Relaxed structures from a DFT study of SiH4 adsorbed on Rh(111) precovered with 1.3 hfac per nm²

They can include metastable forms and reference structures, such as a clean host or a free molecule. Learned potentials proposed many of the starting structures, and made any amorphous part.

A slab (C10F12H6O4Rh100Si), relaxed in rev-vdW-DF2 with the first 50 atoms held:
133
Lattice="13.4753 0 0 -6.7377 11.67 0 0 0 27.5" pbc="T T F"
Rh 0 1.556 6
Rh 2.695 1.556 6
Rh 5.39 1.556 6
Rh 8.085 1.556 6
Rh 10.78 1.556 6
Rh -1.347 3.89 6
Rh 1.348 3.89 6
Rh 4.043 3.89 6
Rh 6.738 3.89 6
Rh 9.433 3.89 6
Rh -2.695 6.224 6
Rh 0 6.224 6
Rh 2.695 6.224 6
Rh 5.39 6.224 6
Rh 8.085 6.224 6
Rh -4.043 8.558 6
Rh -1.347 8.558 6
Rh 1.348 8.558 6
Rh 4.043 8.558 6
Rh 6.738 8.558 6
Rh -5.39 10.892 6
Rh -2.695 10.892 6
Rh 0 10.892 6
Rh 2.695 10.892 6
Rh 5.39 10.892 6
Rh 1.348 0.778 8.2
Rh 4.043 0.778 8.2
Rh 6.738 0.778 8.2
Rh 9.433 0.778 8.2
Rh 12.128 0.778 8.2
Rh 0 3.112 8.2
Rh 2.695 3.112 8.2
Rh 5.39 3.112 8.2
Rh 8.085 3.112 8.2
Rh 10.78 3.112 8.2
Rh -1.347 5.446 8.2
Rh 1.348 5.446 8.2
Rh 4.043 5.446 8.2
Rh 6.738 5.446 8.2
Rh 9.433 5.446 8.2
Rh -2.695 7.78 8.2
Rh 0 7.78 8.2
Rh 2.695 7.78 8.2
Rh 5.39 7.78 8.2
Rh 8.085 7.78 8.2
Rh -4.043 10.114 8.2
Rh -1.347 10.114 8.2
Rh 1.348 10.114 8.2
Rh 4.043 10.114 8.2
Rh 6.738 10.114 8.2
Rh 1.343 2.329 10.349
Rh 6.727 2.342 10.343
Rh -0.01 4.667 10.349
Rh 2.694 4.674 10.343
Rh -1.352 6.998 10.348
Rh -2.7 9.332 10.342
Rh -4.047 11.664 10.348
Rh 5.397 0.002 10.362
Rh 8.098 -0.001 10.372
Rh -1.329 2.323 10.388
Rh 4.013 2.322 10.393
Rh 9.439 2.333 10.403
Rh 5.394 4.672 10.351
Rh 8.088 4.668 10.372
Rh 10.759 4.651 10.368
Rh 1.344 7.013 10.351
Rh 4.054 7.017 10.36
Rh 6.762 7 10.414
Rh 9.428 6.994 10.358
Rh -0.024 9.332 10.407
Rh 2.694 9.338 10.359
Rh 5.397 9.343 10.383
Rh 8.081 9.313 10.388
Rh 4.059 11.652 10.423
Rh 6.73 11.661 10.37
Rh 5.343 1.585 12.535
Rh -1.331 3.948 12.542
Rh 4.031 3.919 12.518
Rh 6.699 3.9 12.509
Rh 1.365 3.958 12.507
Rh -2.656 6.21 12.547
Rh 0.022 6.233 12.513
Rh 2.703 6.241 12.52
Rh 5.367 6.22 12.526
Rh 1.33 8.53 12.543
Rh -4.027 8.622 12.526
Rh 4.02 8.552 12.527
Rh -5.357 10.899 12.538
Rh -2.682 10.93 12.504
Rh 0.025 1.633 12.579
Rh 2.669 1.587 12.591
Rh 8.043 1.591 12.599
Rh 10.811 1.563 12.616
Rh 9.421 3.918 12.585
Rh -1.384 8.562 12.6
Rh 6.751 8.561 12.55
Rh -0.047 10.883 12.586
Rh 2.706 10.868 12.663
Rh 8.098 6.217 12.75
Rh 5.432 10.871 12.858
H 6.701 0.871 13.568
H 12.014 2.422 13.585
H 1.369 10.048 13.577
O -2.795 8.287 14.241
Si 9.424 0.871 14.283
O 1.319 1.284 14.264
C -3.004 6.926 14.467
C -5.592 11.582 14.48
O 9.155 4.197 14.583
O 6.625 8.809 14.553
C 9.013 6.635 14.667
C 6.444 11.246 14.734
C 8.468 5.312 14.767
C 5.935 9.906 14.821
H 8.436 7.445 15.131
H 12.625 0.351 15.273
F 6.549 3.988 15.315
F -3.319 11.391 15.262
F -0.792 6.9 15.394
F 3.971 8.641 15.379
C -2.059 6.451 15.588
C -4.617 11.143 15.589
F -2.001 5.111 15.709
C 7.248 5.101 15.677
F 6.39 6.141 15.682
H 9.26 0.988 15.764
C 4.82 9.6 15.829
F -4.72 9.839 15.898
F 4.076 10.685 16.159
F 1.863 0.179 16.72
F -2.478 6.951 16.779
F 7.67 4.906 16.948
F 5.376 9.138 16.97

A slab (C10F12H6O4Rh100Si), relaxed in rev-vdW-DF2 with the first 50 atoms held:
133
Lattice="13.4753 0 0 -6.7377 11.67 0 0 0 27.5" pbc="T T F"
Rh 0 1.556 6
Rh 2.695 1.556 6
Rh 5.39 1.556 6
Rh 8.085 1.556 6
Rh 10.78 1.556 6
Rh -1.347 3.89 6
Rh 1.348 3.89 6
Rh 4.043 3.89 6
Rh 6.738 3.89 6
Rh 9.433 3.89 6
Rh -2.695 6.224 6
Rh 0 6.224 6
Rh 2.695 6.224 6
Rh 5.39 6.224 6
Rh 8.085 6.224 6
Rh -4.043 8.558 6
Rh -1.347 8.558 6
Rh 1.348 8.558 6
Rh 4.043 8.558 6
Rh 6.738 8.558 6
Rh -5.39 10.892 6
Rh -2.695 10.892 6
Rh 0 10.892 6
Rh 2.695 10.892 6
Rh 5.39 10.892 6
Rh 1.348 0.778 8.2
Rh 4.043 0.778 8.2
Rh 6.738 0.778 8.2
Rh 9.433 0.778 8.2
Rh 12.128 0.778 8.2
Rh 0 3.112 8.2
Rh 2.695 3.112 8.2
Rh 5.39 3.112 8.2
Rh 8.085 3.112 8.2
Rh 10.78 3.112 8.2
Rh -1.347 5.446 8.2
Rh 1.348 5.446 8.2
Rh 4.043 5.446 8.2
Rh 6.738 5.446 8.2
Rh 9.433 5.446 8.2
Rh -2.695 7.78 8.2
Rh 0 7.78 8.2
Rh 2.695 7.78 8.2
Rh 5.39 7.78 8.2
Rh 8.085 7.78 8.2
Rh -4.043 10.114 8.2
Rh -1.347 10.114 8.2
Rh 1.348 10.114 8.2
Rh 4.043 10.114 8.2
Rh 6.738 10.114 8.2
Rh 5.385 0.002 10.349
Rh 1.338 2.338 10.35
Rh 2.688 4.675 10.344
Rh -2.702 9.331 10.335
Rh -4.055 11.666 10.346
Rh 8.097 0.006 10.357
Rh 4.008 2.321 10.389
Rh 6.741 2.333 10.355
Rh 9.445 2.338 10.376
Rh 12.13 2.32 10.413
Rh -2.688 4.663 10.383
Rh -0.002 4.684 10.38
Rh 5.391 4.668 10.351
Rh 8.082 4.673 10.355
Rh -4.032 6.99 10.377
Rh -1.349 6.989 10.364
Rh 1.327 6.995 10.38
Rh 4.038 7.008 10.354
Rh 6.743 7.016 10.384
Rh -0.008 9.319 10.383
Rh 2.668 9.323 10.389
Rh 5.388 9.341 10.375
Rh 8.086 9.31 10.402
Rh 4.058 11.634 10.385
Rh 6.729 11.667 10.364
Rh 5.378 1.574 12.519
Rh 1.378 3.946 12.528
Rh 4.04 3.905 12.515
Rh 2.717 6.223 12.512
Rh 5.369 6.218 12.514
Rh 8.063 6.235 12.542
Rh 4.015 8.552 12.515
Rh -1.371 8.653 12.496
Rh -5.357 10.883 12.537
Rh -2.685 10.95 12.495
Rh -0.009 10.929 12.513
Rh 2.676 10.864 12.54
Rh 8.024 1.549 12.559
Rh 10.767 1.512 12.608
Rh 0.026 1.589 12.56
Rh 2.682 1.576 12.604
Rh -1.355 3.906 12.626
Rh 6.695 3.88 12.55
Rh 9.396 3.918 12.644
Rh -2.712 6.251 12.636
Rh 6.74 8.545 12.582
Rh -4.012 8.586 12.565
Rh 1.304 8.576 12.603
Rh -0.009 6.232 12.722
Rh 5.42 10.89 12.767
H 9.446 0.736 13.557
H -0.003 3.432 13.597
H 8.055 4.631 13.584
O 1.297 1.246 14.262
Si 10.748 3.07 14.284
O -2.433 8.407 14.276
C -5.645 11.552 14.473
C -2.315 7.072 14.552
O 0.69 8.297 14.554
O 6.409 8.818 14.568
C -0.979 6.455 14.692
C 0.351 7.028 14.726
C 6.375 11.268 14.684
C 5.788 9.963 14.782
H 12.567 0.406 15.187
H -1.032 5.481 15.181
F 2.629 6.361 15.181
F 3.772 8.801 15.337
F -3.399 11.355 15.306
F 8.906 7.002 15.403
C 1.346 6.27 15.633
C -4.7 11.071 15.587
C -3.286 6.708 15.692
C 4.584 9.813 15.724
H 10.806 2.89 15.77
F 1.067 4.951 15.765
F -4.796 9.755 15.821
F 3.832 10.936 15.813
F 10.243 5.385 16.016
F 1.738 0.049 16.744
F -2.951 7.396 16.808
F 1.326 6.817 16.866
F 5.027 9.521 16.968

A slab (C10F12H6O4Rh100Si), relaxed in rev-vdW-DF2 with the first 50 atoms held:
133
Lattice="13.4753 0 0 -6.7377 11.67 0 0 0 27.5" pbc="T T F"
Rh 0 1.556 6
Rh 2.695 1.556 6
Rh 5.39 1.556 6
Rh 8.085 1.556 6
Rh 10.78 1.556 6
Rh -1.347 3.89 6
Rh 1.348 3.89 6
Rh 4.043 3.89 6
Rh 6.738 3.89 6
Rh 9.433 3.89 6
Rh -2.695 6.224 6
Rh 0 6.224 6
Rh 2.695 6.224 6
Rh 5.39 6.224 6
Rh 8.085 6.224 6
Rh -4.043 8.558 6
Rh -1.347 8.558 6
Rh 1.348 8.558 6
Rh 4.043 8.558 6
Rh 6.738 8.558 6
Rh -5.39 10.892 6
Rh -2.695 10.892 6
Rh 0 10.892 6
Rh 2.695 10.892 6
Rh 5.39 10.892 6
Rh 1.348 0.778 8.2
Rh 4.043 0.778 8.2
Rh 6.738 0.778 8.2
Rh 9.433 0.778 8.2
Rh 12.128 0.778 8.2
Rh 0 3.112 8.2
Rh 2.695 3.112 8.2
Rh 5.39 3.112 8.2
Rh 8.085 3.112 8.2
Rh 10.78 3.112 8.2
Rh -1.347 5.446 8.2
Rh 1.348 5.446 8.2
Rh 4.043 5.446 8.2
Rh 6.738 5.446 8.2
Rh 9.433 5.446 8.2
Rh -2.695 7.78 8.2
Rh 0 7.78 8.2
Rh 2.695 7.78 8.2
Rh 5.39 7.78 8.2
Rh 8.085 7.78 8.2
Rh -4.043 10.114 8.2
Rh -1.347 10.114 8.2
Rh 1.348 10.114 8.2
Rh 4.043 10.114 8.2
Rh 6.738 10.114 8.2
Rh 1.347 2.33 10.345
Rh 2.696 4.673 10.347
Rh -2.703 9.33 10.349
Rh 5.385 0 10.352
Rh 8.093 0 10.354
Rh -1.334 2.318 10.388
Rh 4.013 2.322 10.394
Rh 6.737 2.338 10.354
Rh 9.441 2.342 10.385
Rh -0.007 4.669 10.352
Rh 5.395 4.674 10.352
Rh 8.087 4.674 10.371
Rh 10.761 4.656 10.368
Rh -1.354 6.996 10.352
Rh 1.343 7.008 10.354
Rh 4.056 7.011 10.358
Rh 6.763 7 10.424
Rh 9.43 6.996 10.363
Rh -0.032 9.323 10.395
Rh 2.696 9.338 10.356
Rh 5.403 9.337 10.378
Rh 8.079 9.31 10.4
Rh -4.049 11.662 10.354
Rh 4.068 11.653 10.393
Rh 6.738 11.659 10.362
Rh 8.073 1.54 12.522
Rh 0.002 1.645 12.549
Rh 5.385 1.564 12.521
Rh 10.785 1.553 12.523
Rh -1.34 3.911 12.517
Rh 4.037 3.912 12.52
Rh 6.705 3.876 12.516
Rh 1.358 3.95 12.509
Rh -2.653 6.206 12.548
Rh 0.025 6.234 12.516
Rh 2.702 6.239 12.52
Rh 5.37 6.216 12.528
Rh -4.024 8.627 12.539
Rh 1.333 8.567 12.522
Rh 4.006 8.555 12.521
Rh -2.662 10.941 12.51
Rh 0.011 10.912 12.526
Rh 2.683 10.899 12.528
Rh 2.672 1.588 12.596
Rh 9.438 3.877 12.581
Rh -1.366 8.572 12.604
Rh 6.742 8.564 12.575
Rh -5.361 10.902 12.55
Rh 8.103 6.21 12.743
Rh 5.401 10.909 12.767
O 1.24 1.315 14.243
O -2.799 8.275 14.249
C -3.006 6.914 14.469
C -5.688 11.619 14.471
O 9.144 4.169 14.565
O 6.462 8.867 14.566
C 9.012 6.614 14.666
C 6.333 11.312 14.682
C 8.466 5.289 14.753
C 5.784 9.988 14.762
H 8.433 7.417 15.141
H 12.507 0.439 15.182
F 6.536 3.969 15.269
F 3.84 8.696 15.303
F -3.444 11.48 15.322
F -0.789 6.878 15.386
C 7.234 5.077 15.65
F 6.379 6.12 15.645
C -2.056 6.427 15.581
C -4.74 11.176 15.598
F -1.998 5.085 15.682
C 4.567 9.784 15.677
F 3.732 10.849 15.7
F -4.806 9.856 15.85
F 1.678 0.156 16.746
F -2.469 6.91 16.78
F 7.635 4.872 16.923
F 4.987 9.566 16.942
H 7.685 7.755 17.603
H -3.886 8.772 18.723
Si 8.136 8.464 18.832
H 7.367 9.731 18.975
H 7.896 7.596 20.018

A slab (C10F12H6O4Rh100Si), relaxed in rev-vdW-DF2 with the first 50 atoms held:
133
Lattice="13.4753 0 0 -6.7377 11.67 0 0 0 27.5" pbc="T T F"
Rh 0 1.556 6
Rh 2.695 1.556 6
Rh 5.39 1.556 6
Rh 8.085 1.556 6
Rh 10.78 1.556 6
Rh -1.347 3.89 6
Rh 1.348 3.89 6
Rh 4.043 3.89 6
Rh 6.738 3.89 6
Rh 9.433 3.89 6
Rh -2.695 6.224 6
Rh 0 6.224 6
Rh 2.695 6.224 6
Rh 5.39 6.224 6
Rh 8.085 6.224 6
Rh -4.043 8.558 6
Rh -1.347 8.558 6
Rh 1.348 8.558 6
Rh 4.043 8.558 6
Rh 6.738 8.558 6
Rh -5.39 10.892 6
Rh -2.695 10.892 6
Rh 0 10.892 6
Rh 2.695 10.892 6
Rh 5.39 10.892 6
Rh 1.348 0.778 8.2
Rh 4.043 0.778 8.2
Rh 6.738 0.778 8.2
Rh 9.433 0.778 8.2
Rh 12.128 0.778 8.2
Rh 0 3.112 8.2
Rh 2.695 3.112 8.2
Rh 5.39 3.112 8.2
Rh 8.085 3.112 8.2
Rh 10.78 3.112 8.2
Rh -1.347 5.446 8.2
Rh 1.348 5.446 8.2
Rh 4.043 5.446 8.2
Rh 6.738 5.446 8.2
Rh 9.433 5.446 8.2
Rh -2.695 7.78 8.2
Rh 0 7.78 8.2
Rh 2.695 7.78 8.2
Rh 5.39 7.78 8.2
Rh 8.085 7.78 8.2
Rh -4.043 10.114 8.2
Rh -1.347 10.114 8.2
Rh 1.348 10.114 8.2
Rh 4.043 10.114 8.2
Rh 6.738 10.114 8.2
Rh 5.384 0.004 10.35
Rh -2.704 9.33 10.344
Rh 2.687 -0.001 10.354
Rh 8.092 -0.001 10.352
Rh -1.329 2.319 10.389
Rh 1.35 2.346 10.364
Rh 4.006 2.325 10.407
Rh 6.731 2.338 10.357
Rh 9.439 2.343 10.384
Rh 0.001 4.674 10.36
Rh 2.703 4.677 10.373
Rh 5.388 4.678 10.36
Rh 8.081 4.672 10.371
Rh 10.765 4.652 10.369
Rh -1.347 6.993 10.351
Rh 1.347 7.001 10.362
Rh 4.056 7.003 10.363
Rh 6.754 6.994 10.427
Rh 9.426 6.993 10.36
Rh -0.03 9.319 10.395
Rh 2.694 9.332 10.359
Rh 5.397 9.335 10.378
Rh 8.074 9.307 10.398
Rh 4.066 11.652 10.39
Rh 6.736 11.661 10.363
Rh 5.393 1.522 12.547
Rh 8.085 1.537 12.521
Rh 10.78 1.55 12.521
Rh -1.37 3.905 12.52
Rh 6.741 3.886 12.528
Rh -2.663 6.21 12.543
Rh 5.399 6.232 12.533
Rh -0.016 6.251 12.509
Rh -4.026 8.622 12.534
Rh 1.303 8.597 12.549
Rh 4.032 8.585 12.531
Rh -5.368 10.884 12.546
Rh -2.671 10.934 12.503
Rh 0.013 10.915 12.52
Rh 2.682 10.914 12.531
Rh 2.656 1.544 12.599
Rh -0.012 1.615 12.555
Rh 1.28 3.92 12.631
Rh 4.073 3.887 12.611
Rh 9.432 3.879 12.587
Rh 2.696 6.285 12.615
Rh -1.376 8.575 12.597
Rh 6.74 8.563 12.58
Rh 8.102 6.215 12.752
Rh 5.392 10.906 12.769
H 5.327 3.056 13.568
H 2.619 7.772 13.576
H 0.941 3.896 14.214
O -2.787 8.282 14.245
O 1.246 1.256 14.256
Si 2.727 4.698 14.276
C -2.992 6.918 14.462
C -5.695 11.564 14.477
O 9.128 4.172 14.578
O 6.409 8.836 14.576
C 9.026 6.621 14.662
C 6.324 11.28 14.682
C 8.475 5.3 14.783
C 5.761 9.965 14.79
H 8.455 7.428 15.139
H 12.512 0.415 15.186
F -3.456 11.378 15.333
F -0.77 6.865 15.372
F 6.648 3.965 15.579
C -2.044 6.431 15.573
F 3.902 8.664 15.574
C -4.759 11.108 15.61
F -1.999 5.088 15.683
F 6.38 6.134 15.658
F 3.707 10.84 15.71
H 2.739 4.706 15.77
C 7.292 5.139 15.758
C 4.585 9.811 15.773
F -4.858 9.795 15.885
F 1.673 0.114 16.749
F -2.445 6.926 16.77
F 7.767 5.15 17.027
F 5.078 9.774 17.035
